DFT results

Compound; Space group; System; Theory; Remark; Result
RhSbS; Pmn2_1; -; DFT (r2SCAN); -; bulk modulus 127 GPa
Pd8Al; I4/mmm; -; EAM (force field); -; "C44 63.98 GPa; Hill-averaged Poisson ratio 0.378; polycrystalline longitudinal sound velocity 4.626 km s⁻¹; S-wave velocity of the polycrystalline material 2.046 km s⁻¹; Debye temperature from elastic constants 279.4 K"
CuCd2GaS4; I-42m; -1.5% axial strain along [001] at fixed cross-section; hybrid DFT (HSE06); -; "theoretical minimum direct energy gap 1.983 eV; harmonic mean of the directional hole effective masses 0.781 m0; strain-induced change in total energy 1.565 meV atom⁻¹; uniaxial stress (tension positive) -1.374 GPa"
LaZr; Pm-3m; -; hybrid DFT (HSE06); doubtful; "DOS within ~0.2 eV of E_F 1.010 states/eV per atom; mean magnitude of the group velocity on the Fermi surface 3.668 10⁵ m/s"
Pb2GeTe3; Immm; -; PET-MAD-S 1.6 (machine-learned potential); -; formation energy from the elements -0.3 eV atom⁻¹
HfRh5; Cmmm; (100) in-plane biaxial strain of -1.5%; PET-OMAD-S (machine-learned potential); -; volume 14 Å³ per atom
Ga2Sc3N5; C2/m; (010) in-plane biaxial strain of +3%; DFT (r2SCAN); doubtful; electron effective mass 0.50 m0
InGa5Al2P2As6; Fmm2; -3% biaxial strain in the (001) plane; PET-OMat-S (machine-learned potential); -; volume 23 Å³ per atom
C4H11NO2S; Pmn2_1; -; HSE06+D3; -; theoretical bandgap 7.8 eV
In4GaP4Bi; R3m; -3% biaxial strain in the (0001) plane, other dimensions held; DFT (r2SCAN); -; theoretical bandgap 0.0 eV
Pb6CdSnTe8; P2/m; -; HSEsol; -; theoretical minimum direct energy gap 0.875 eV
Li2HgGeS2Se2; Fmm2; lattice fixed to that of Li2HgSiS2Se2; DFT (r2SCAN); -; Debye temperature from elastic constants 226.1 K